Simulation summary

With DFT (PBEsol), we obtain for potassium lead copper chloride (K<sub>2</sub>PbCuCl<sub>6</sub>) in Fm-3m, no. 225 (pressurized to 1 GPa) an atomic volume of 26.1 Å³ per atom.

Calculations on Fe<sub>4</sub>CoPt<sub>3</sub> intermetallic in I4/mmm, no. 139 (biaxially strained by +2.4% in the (001) plane, cell otherwise fixed) with DFT (PBE) yield a computed electronic band gap of 0.00 eV.

With PET-MAD-S 1.6 (machine-learned potential), we obtain for YBi<sub>2</sub> intermetallic in Cmce, no. 64 a bulk modulus of 55 GPa.

Calculations on titanium ruthenium oxide (TiRuO<sub>4</sub>) in Cmmm, no. 65 (+1.2% [001]/[010] shear strain) with DFT (PBEsol) yield a DOS near E<sub>F</sub> (about ±0.2 eV) of 0.689 states/eV per atom, a strain energy E<sub>s</sub> of 0.489 meV/atom and a shear stress of 1.233 GPa.